Calculations on Te on As's site next to a vacancy of As in CuAu-I ordered InGaAs2 in P-4m2 (In and Ga in alternate (001) planes (the real alloy is mostly random), charge +2, atom: As with 2 Ga at 2.41 to 2.49 Å and 2 In at 2.64 to 2.67 Å, 4.0 Å from the defect) with r²SCAN yield a ground-state Bader charge of As of -0.68 e and a Bader charge difference Δq of As (defective minus pristine crystal) of 0.01 e.
With RPBE, we obtain for vacancy-mediated diffusion of substitutional Cl paired with a vacancy on the Ir sublattice along the Σ3 (111)[1-10] symmetric tilt boundary of CsCl-type IrAl (remark: not checked against measurements) a segregation energy relative to the same defect in bulk IrAl (negative = favourable) of -2.60 eV.
With RPBE//r2SCAN+rVV10, we obtain for the etch step *Al + *NH + HF(g) + HF(g) → *Al-F + *NH-H + HF(g) (HF splitting its H-F bond over Al and NH, with a second HF as the proton's relay) on (OH + H)/AlN(10-10) (1 OH per top Al site, 1 H per top N site) (0.93 nm² cell) (remark: not checked against measurements; other bonds change too; the surface is metastable, as it has a lower form) an overall reaction energy (isolated reactants to isolated products) of 0.53 eV, an energy of reaction from infinitely separated reactants to surface-bound products prior to desorption of 0.17 eV and an energy required to desorb the volatile reaction product of 0.36 eV.
With RPBE//r2SCAN+rVV10, we obtain for the ligand transfer F* + Al(C2H5)3 → C2H5* + AlF(C2H5)2, which hands C2H5 to a top Si atom (originally bonded to 3 O and 1 F) on amorphous-phase SiO2, θ(F) = 4.1 nm⁻² (1.45 nm² cell) (remark: r2SCAN+rVV10 missed its lab check on barriers; a higher saddle may lie on the way; a more strongly bound state lies off this path; one patch of a glass that a learned potential made; the surface is metastable, as it has a lower form) a largest cumulative energy rise from any state to a later one on the reaction and desorption pathway of 1.49 eV.
With r²SCAN, we obtain for an O atom (bonded to 2 In and 1 Ga; 3.34 Å from the defect) at interstitial H (charge -1; as a hydroxyl; nearest metals Ga at 2.5 Å, Ga at 2.6 Å, In at 2.6 Å, Ga at 2.8 Å and In at 2.8 Å) in amorphous In-Ga oxide (In:Ga = 1:2) (remark: not checked against measurements; a learned potential made the glass; metals trap two of the electrons, and in HSE06 such forms are almost never as stable as charge +1; includes a lasting rearrangement of the glass; without the cell's charged background, about 0.2 eV higher per unit of positive charge; with the core hole its sign may differ) an initial-state O 1s core-level binding energy shift relative to the O average in the defect-free film of 0.08 eV and an initial-state O 1s core-level binding energy shift relative to the same atom in the defect-free structure of -0.16 eV.
Calculations on an In atom (bonded to 5 O; 2.83 Å from the defect) at interstitial H (charge -1; as a hydroxyl; nearest metals Zn at 2.4 Å, Zn at 2.5 Å, Ga at 2.5 Å, In at 2.8 Å and Ga at 3.0 Å) in a-InGaZnO (In:Ga:Zn = 2:1:3) with HSE06 on r2SCAN geometries (remark: such values missed their lab check, which had only other elements; a learned potential made the glass; metals trap two of the electrons, and in HSE06 such forms are almost never as stable as charge +1; includes a lasting rearrangement of the glass) yield a ¹¹⁵In quadrupolar coupling constant C_Q of 348 MHz.
With r2SCAN ΔSCF on r2SCAN+rVV10 geometries, we obtain for a B atom (bonded to 3 Cl, and to O of the surface) of intact adsorbed BCl3 on pristine am-Al2O3 surface (coverage 0.90 per nm²) (remark: its lab check passed, but had no case like this; one small patch, and a learned potential made the glass; at best metastable, as a reacted form is lower; a bond of the surface opens) a B 1s BE (vs. E_vac of the adsorbate-free surface, one-point calibration to experiment) of 199.18 eV.
Calculations on an O atom (bonded to C) of intact adsorbed CO on bare GaN(10-10) surface (coverage 1.01 per nm²) with PBEsol ΔSCF on r2SCAN+rVV10 geometries (remark: not checked against measurements) yield a chemical shift ΔEb of the oxygen 1s binding energy relative to oxygen bonded to carbon in CO vapour of -6.65 eV.
With r2SCAN with half a core hole, we obtain for an O atom (of a hydroxyl; neighbours In at 2.19 Å (which has 5 O), In at 2.27 Å (6 O), In at 2.29 Å (6 O); H at 0.987 Å; 0.99 Å from the defect) at interstitial H (charge +1; as a hydroxyl; nearest metals In at 2.6 Å, In at 2.7 Å, In at 2.8 Å, Zn at 3.0 Å and In at 3.1 Å) in indium zinc oxide (amorphous, 1 In per 1 Zn) (remark: such values missed their lab check; a learned potential made the glass) a chemical shift of the O K absorption edge onset vs. the same atom with the defect absent of 2.12 eV and an O K-edge XAS centroid shift vs. the same atom in the defect-free structure of 1.76 eV.
Calculations on the reaction Al(CH3)2Cl* → Al(CH3)Cl* + CH3* on Al-terminated Al3Ti(110) precovered with 6.4 I per nm² (1.4 nm² cell) with RPBE//rev-vdW-DF2 (remark: the layer has a lower arrangement that the search missed; the barrier may be too high, as the path starts above the reactants' lowest state; the surface itself rearranges; counts from the reactant's rearranged layer; the top may be too high, as its layer is in a higher form than the reactant's; DFT didn't follow the whole path) yield a transition-state level on the energy profile, with the gas-phase reactant as zero of 3.21 eV.
With rev-vdW-DF2, we obtain for an adsorbed titanium cluster of 3 atoms on clean monoclinic HfO2(-111) (lowest form found, unreacted with the surface) (remark: the same calculation in r2SCAN+rVV10 missed its lab check) a formation energy per metal atom (reference: bulk metal) of 1.40 eV and an Eb/n relative to isolated gas-phase atoms (positive = bound) of 3.98 eV.
Calculations on the (V_Si–As_Si) defect complex in 4H-silicon carbide (in its lowest form at each charge) with HSE06 (remark: not checked against measurements) yield a relaxation volume in charge state -3 with the Fermi level at the valence band maximum of 7.2 Å^3, a relaxation volume (charge state -3, electron reservoir at the CBM) of 6.1 Å^3, a change in formation energy per unit tensile biaxial strain in the (001) plane for charge state -3 with the Fermi level at the valence band maximum of -117 meV/%, a lowest slope of formation energy vs. tensile strain among defect orientations, uniaxial stress along [100], charge -3, Fermi level at the valence band maximum of -50 meV/% and a strain coefficient of the formation energy (tension positive) for uniaxial loading along [100] with free lateral relaxation, most positive over orientations, charge -3, Fermi level at EV of -44 meV/%.
With r2SCAN+rVV10, we obtain for Hf0.5Zr0.5O2 (Pca2₁) ((011) film at 0% biaxial strain, one quasi-random Hf16Zr16O64 cell, uniform polarization reversal through the tetragonal structure) a V/N_cation at the transition state of 33.66 Å^3 and a calculated Eg (at the transition state) of 4.9 eV.
Calculations on atomic P on the Co/Si-terminated CoSi2(110) surface (1.2 P atoms/nm², most stable site) with rev-vdW-DF2 (remark: this method missed its lab check on pure metals) yield an adsorption energy for PH3(g) + * → P* + 3/2 H2(g) (negative if exothermic) of -0.99 eV.
Calculations on MgZnO2 (Pmc21) with Cl on 6.25% of the O sites (2.6×10²¹ cm⁻³) (ordered alloy, periodic array of neutral dopants, site beside 2 Mg and 2 Zn, at the undoped r2SCAN lattice, site symmetry m, no spin-orbit coupling) with LAK on r2SCAN geometries (remark: not checked against measurements; another form is close in energy, and other methods may prefer it) yield a band velocity at the Fermi surface normalized to the undoped band's (corrected for the dopant array's band folding) of 1, a band-unfolding weight on the Fermi surface of 95 %, a Cl-projected weight of the band at EF of 3.0 % and a projection of the pristine host band onto the atom the dopant replaces, at the Fermi surface of 3.5 %.
Calculations on the 12 O atoms (those within 4 Å of the defect) at an O vacancy (charge +2; the missing O was bonded to 4 In; nearest metals In at 2.4 Å, In at 2.4 Å, In at 2.7 Å, In at 2.9 Å and Zn at 3.6 Å) in indium zinc oxide (amorphous, 2 In per 1 Zn) with r²SCAN (remark: not checked against measurements; a learned potential made the glass; without the cell's charged background, about 0.2 eV higher per unit of positive charge) yield a mean initial-state chemical shift in O 1s binding energy with respect to the same sites in the defect-free host of 0.25 eV.
With r2SCAN+rVV10, we obtain for N-adsorbed Ge(100) (θ = 12.5 N/nm², clean starting surface: p(2×2), buckled dimers) (1.28 nm² cell) (remark: a rebuilt layer, which a real surface needn't reach; this method missed its lab check on level shifts) a vacuum level shift relative to the unmodified surface, referenced to the electrostatic potential deep in the slab of 0.05 eV.
With optB88-vdW//rev-vdW-DF2, we obtain for CH2C(C)CH(ads) → CH2CC(ads) + CH(ads) on Al-terminated ZrAl3-type ZrAl3(110) (remark: not checked against measurements) a reaction energy with each species adsorbed separately of 0.49 eV.
With r²SCAN, we obtain for an O atom (bonded to 2 In and 1 Zn; 3.21 Å from the defect) at an O vacancy with one H 2.2 Å away (charge -1; as H on metal; the missing O was bonded to 2 In and 1 Ga; the metals nearest to the vacant site are In at 1.4 Å, In at 1.9 Å, Ga at 2.9 Å, Zn at 3.0 Å and Ga at 3.1 Å) in InGaZnO4 in a low-density amorphous state at 5.53 g/cm³ (remark: such values missed their lab check; a learned potential made the glass; it may ionize in a larger cell; metals trap two of the electrons, and in HSE06 such forms are almost never as stable as charge +1) a ¹⁷O NMR quadrupolar coupling parameter C_Q of 4.63 MHz and an EFG asymmetry parameter η of 0.54.
Calculations on the Sb_Se defect in ordered Mg0.25Zn0.75Se in P-43m (an ordered alloy) with r2SCAN with HSE06 band edges (remark: the host's gap may be too narrow; this method missed its lab check) yield a donor level (0/+) above Ev of 0.59 eV, a donor level (0/+) below Ec of 2.05 eV, an acceptor level (-/0) above Ev of 1.34 eV and an acceptor level (-/0) below Ec of 1.30 eV.
Calculations on HfO2 in the polar orthorhombic Pca2_1 structure with Ca replacing 3.12% of the cations and O vacancies on 1.56% (compensating) and 3.12% (uncompensated) of the O sites (stress-free, one quasi-random Hf31CaO61 cell) with r2SCAN+rVV10 (remark: not checked against measurements) yield a Hill average of the bulk modulus, KH of 215 GPa and an arithmetic mean of the Voigt and Reuss shear moduli of 108 GPa.
With HSE06//r2SCAN+rVV10, we obtain for tetragonal SrTiO3(001) with a SrO top layer, initially bare, after 2.5 HCl per nm² are adsorbed (1.21 nm² cell) a vacuum level shift relative to the unmodified surface, referenced to the electrostatic potential deep in the slab of 2.93 eV.
With binary-encounter-Bethe (BEB) theory on Hartree-Fock orbitals with an ωB97M-V threshold, we obtain for gaseous AsH(NEtMe)2 (name: bis(ethylmethylamino)arsine) (remark: not checked against measurements) an electron ionization (EI) cross-section peak energy of 74 eV.
Calculations on the aqueous cleavage of the Sc-N bond of ScF2(H2O)-NHSc(OH)2(H2O) (a cluster model of ScN) by HF with H3O⁺ (3 further explicit waters, etchant at 1 mol/L, its parts already together, a path on which the metal first binds the new group) with ωB97M-V/C-PCM//B3LYP-D4 (remark: this method missed its lab check; includes the metal's uptake of water; the metal may hold too few waters; forms with a further bridge, which can be much lower, were left out) yield a reactant-complex free energy at 25 °C, referenced to the free reactants of -199.7 kJ/mol, a Gibbs free energy of the first transition state (Sc-F bond formation) relative to the separated reactants at 25 °C of -160.6 kJ/mol, a ΔG(separated reactants → intermediate) at 25 °C, with the bond still intact and a new ligand other than water on the metal of -228.0 kJ/mol, a Gibbs free energy of TS2 (Sc–N bond cleavage with H transfer) relative to the separated reactants at 25 °C of -169.4 kJ/mol and a Gibbs free energy change from the separated reactants to the product complex at 25 °C of -307.1 kJ/mol.
Calculations on single Pb atom on free-standing monolayer 1H-MoTe2 with one Te of the top layer substituted by O with r2SCAN+rVV10 (remark: this method missed its lab check) yield an adsorption energy at the most stable site, relative to the isolated atom (positive = bound) of 1.47 eV, an adsorption energy at the most stable site relative to bulk Pb, negative if more stable than the bulk of 1.63 eV and a ΔE_min (ref. adatom on pristine sheet) of -0.34 eV.
Calculations on a top Cu atom (originally bonded to 1 O) carrying 1 Cl and 2 py (the surface has 1 H on its O atoms; py = pyridine) on bare Cu2O(111) surface (1.24 nm² cell) with r2SCAN+rVV10 (remark: another spin state is close in energy; crowded by its periodic images; its electronic state is in doubt) yield an atomic charge of Cu from Bader analysis of 0.58 e, a total net charge on the ligands (Bader) of -0.55 e, a Cu atom outward displacement of 2.00 Å and a no. of Cu-surface bonds left of 0.
Calculations on the Sb_Mg defect in ordered Mg0.5Zn0.5Se in P-4m2 (an ordered alloy) with r2SCAN+rVV10 with HSE06 band edges (remark: the host's gap may be too narrow) yield a double donor level (+/2+) above Ev of 0.59 eV, a double donor level (+/2+) below Ec of 2.36 eV, a donor level (0/+) above Ev of 2.08 eV, a donor level (0/+) below Ec of 0.86 eV, an acceptor level (-/0) above Ev of 2.75 eV and an acceptor level (-/0) below Ec of 0.19 eV.
With rev-vdW-DF2, we obtain for an ordered monolayer of the carboxylic acid C13H10O2 (R-COOH → RCOO* + ½ H2, R = biphenyl-4-yl) on unmodified aluminum (111) (remark: not checked against measurements; a thicker slab binds a little more weakly; a small difference, which magnifies errors) an incremental reaction energy per added molecule (3.63 → 4.15 nm⁻², negative if exothermic) of -2.8 eV and an incremental reaction energy per added molecule (4.15 → 4.84 nm⁻², negative if exothermic) of -2.7 eV.
With PBEsol ΔSCF on r2SCAN+rVV10 geometries, we obtain for a Co atom (bonded to 7 C) of intact adsorbed CoCp(CO)2 on surface-hydroxylated m-ZrO2(-111) (4.5 OH_br/nm²) (coverage 0.75 per nm²) (remark: not checked against measurements; less sure for a transition metal in a compound) a shift in Co 2p3/2 binding energy relative to 7-fold C-coordinated Co in gaseous dicarbonyl(cyclopentadienyl)cobalt of -0.39 eV.
Calculations on an O atom (bonded to 4 Zn; 3.01 Å from the defect) at interstitial H (charge -1; as a hydroxyl; nearest metals Zn at 2.2 Å, Zn at 2.3 Å, Zn at 2.3 Å, Zn at 2.4 Å and Zn at 2.5 Å) in gallium zinc oxide (amorphous, 1 Ga per 5 Zn) with LAK on r2SCAN geometries (remark: such values missed their lab check; a learned potential made the glass; it may ionize in a larger cell; metals trap two of the electrons, and in HSE06 such forms are almost never as stable as charge +1) yield a ¹⁷O NMR quadrupolar coupling parameter C_Q of 1.50 MHz.
With r²SCAN, we obtain for Ir diffusion via vacancies in tantalum nitride in P-6m2 (on Ta's site, paired with a vacancy of Ta) (remark: this method missed its lab check; may not be converged with the cell's size) an activation energy of diffusion at a fixed vacancy concentration of 2.05 eV.
Calculations on Ti on Hf's site next to a vacancy of Hf in HfSiO4 in I41/amd (charge -1, spin 1/2, about C1 symmetry, nucleus: Si with 4 O at 1.58 to 1.66 Å, 3.21 Å from the atom with the most spin) with PBEsol on HSE06 geometries (remark: this charge is never the stable one) yield a Voronoi atomic spin population ρ of -0.001 electrons.